Computed values

VMo in Fd-3m, (110) surface, 12.9 Å film; PET-OMAD-S (machine-learned potential); surface energy 2.91 J m⁻²
(100)-oriented Ba₂MgBi₂ surface in Cmc2₁, No. 36, 9.9 Å film; HSEsol; computed lowest direct bandgap 0.798 eV
(110)-oriented RuPdP surface in F4̄3m, No. 216, 5.9 Å film; r²SCAN; computed bandgap 0.00 eV
LiBi₃O₄At₂ in Amm2, No. 38; PBEsol; min. optical phonon freq. at Γ (imag. as negative) 46.40 cm-1
(112̄0)-oriented Pd₂Cu₇ surface in P3̄1m, No. 162, 9.0 Å film; HSE06; computed bandgap 0.00 eV
(100)-oriented NiAuSn₂ surface in Pmmn, No. 59, 7.7 Å film; HSE03; computed bandgap 0.00 eV
Ti₂TaMoS₈ in Imm2, No. 44, neutral Ta_Ti, 24-atom cell; r²SCAN+D3(BJ); near-Fermi-level density of states (DOS, window half-width ≈ 0.4 eV) 0.489 states/eV per atom
Cd2SnO4 in Pbam, Ge substituting for Sn, 1 in 4; PET-OMat-S (machine-learned potential); energy of substitution 0.31 eV
ScZrTaO₆ in P4₂nm, No. 102; r²SCAN+D3(BJ); directionally averaged hole effective mass (harmonic mean) 2.014 m_e
ordered Zr₂.₅Ti₀.₅O₄ in Cmmm, No. 65; PBEsol; enthalpy of formation -2.95 eV per atom
FePd₂Au in P4/mmm, No. 123, neutral V_Fe, 32-atom cell, from the pure elements; PBEsol; formation energy 1.45 eV
(110)-oriented ScHfZn₂ surface in P4/mmm, No. 123, 4.6 Å film; r²SCAN+SOC (remark: doubtful: it includes the strain energy of another functional's geometry); surface energy 1.69 J m⁻²
Zr₂Rh₃Si in R3̄m, No. 166, neutral Nᵢ, 24-atom cell; HSE06; near-Fermi-level density of states (DOS, window half-width ≈ 0.4 eV) 0.385 states/eV per atom
Sc4CNO2 in I4/mmm, neutral Sc vacancy (next to 2 C, 2 N and 2 O), 40-atom cell; r²SCAN-L; near-Fermi-level density of states (DOS, window half-width ≈ 0.4 eV) 0.163 states/eV per atom
BaSr₂Ca₄ in P3m1, No. 156, neutral Ba_Ca (next to 3 Ba, 6 Ca and 3 Sr), 28-atom cell, from the pure elements; SevenNet-l3i5 (machine-learned potential); formation energy -0.04 eV
ScRu₂P₂ in I4/mmm, No. 139; PBEsol; min. optical phonon freq. at Γ (imag. as negative) 117.8 cm-1